Simulation summary

Calculations on C15H13ClN4O [P-1] with r2SCAN+rVV10 yield a mean Bader charge (C) of 0.21 e, a mean Bader charge (H) of 0.13 e, a mean Bader charge (O) of -1.28 e, a mean Bader charge (N) of -0.82 e and a mean Bader charge (Cl) of -0.27 e.